formula & symmetry & system & theory & shortest interatomic distance to S at the core in charge state +1 [angstrom] & Löwdin charge on S at the dislocation core in charge state +1 [e] & lowest-energy site to core center distance (q = +1) [angstrom] & Voronoi excess volume, before segregation, of its most favourable core site at charge +1 [%] \\
\hline
cubic As1 Ga1 & F$\bar{4}$3m & S on the As sublattice at the Ga-terminated core of the Frank partial dislocation of vacancy character, partial with b = 1/3⟨111⟩ bounding a (111) stacking fault, ξ ∥ ⟨110⟩, lowest-energy core of those found, 1 defect per 16.0 Å of line length & DFT-r2SCAN & 2.40 & -0.08 & 3.7 & -5.3 \\